Calculations on the (100) surface of LuRu2Si2 [I4/mmm] (4.2 Å film) with PBE yield an avg. NN distance rNN of 2.476 Å, a slab thickness between the outermost nuclei of 2.287 Å and a shortest nearest-neighbor distance of 2.366 Å.
With r2SCAN, we obtain for the (112̄0) surface of As₃Ga₂In₃Sb₂ [R3m] (film thickness 6.5 Å) an avg. NN distance rNN of 2.586 Å, a slab thickness between the outermost nuclei of 5.287 Å and a shortest nearest-neighbor distance of 2.417 Å.
Calculations on a (001)-oriented film of In (around 9 angstroms thick, outermost indium swapped out for gallium) with PBEsol yield an avg. NN distance rNN of 2.975 Å, a vertical distance between the top and bottom atoms of 5.408 Å and a nearest-neighbour distance from a substitution site to the rest of the slab of 2.975 Å.
With r2SCAN, we obtain for the (100) surface of N₆Ti₅V [C2/m] (film thickness 6.3 Å) an avg. NN distance rNN of 2.044 Å, a slab thickness between the outermost nuclei of 4.372 Å and a shortest nearest-neighbor distance of 1.972 Å.
With PBEsol, we obtain for the (001) surface of ReTe2 [Pa-3] (13.1 Å film) an avg. NN distance rNN of 2.638 Å, a slab thickness between the outermost nuclei of 11.30 Å and a shortest nearest-neighbor distance of 2.613 Å.
With PBE, we obtain for the (112̄0) surface of AlGa₂Sb₃ [P3m1] (film thickness 6.6 Å) an avg. NN distance rNN of 2.688 Å, a slab thickness between the outermost nuclei of 4.931 Å and a shortest nearest-neighbor distance of 2.675 Å.
With PBEsol, we obtain for the (11-20) surface of WC-type NbN [P-6m2] (7.3 Å film) an avg. NN distance rNN of 2.127 Å, a slab thickness between the outermost nuclei of 5.676 Å and a shortest nearest-neighbor distance of 2.040 Å.
Calculations on the (100) surface of Pb6S5Se [C2/m] (6.4 Å film) with PBE yield an avg. NN distance rNN of 2.912 Å, a slab thickness between the outermost nuclei of 4.084 Å and a shortest nearest-neighbor distance of 2.898 Å.